[transition-state theory on r2SCAN+rVV10 (no better than guessing on published processes)] bare Cu(111) as against amorphous Al₂O₃ with 7.2 × 10¹⁴ OH/cm², initial uptake of HfI4 with no inhibitor, precursor at 10 Pa (remark: this method missed its lab check on sticking probabilities; first steps on ideal surfaces, not a film's selectivity; one patch of a glass that a learned potential made; the slab has a lower form; this approach missed its lab check on selectivity; uptake on Al2O3 may be too high; uptake on Cu(111) may be too high): log10 of the uptake selectivity for Cu(111) over Al₂O₃ (ratio of rates) at 150 °C = 0.0, log10 of the uptake selectivity for Cu(111) over Al₂O₃ (ratio of rates) at 250 °C = 0.0, log10 of the uptake selectivity for Cu(111) over Al₂O₃ (ratio of rates) at 350 °C = 0.0